First-principles data

Q: What does r2SCAN+rVV10 give for a film of half-Heusler TaRuSb(110) on orthorhombic GeS(001), coincidence cell 2?
A: The interfacial work of separation is 1.58 J m-2, the minimum interfacial distance is 2.37 Å and the interfacial dipole shift is -0.373 eV.

Q: What does r2SCAN+rVV10 give for P63/mmc La(0001) on Pm-3m CsPbF3(110) (remark: this method failed a lab check: work of separation)?
A: The interfacial work of separation is 1.97 J m-2.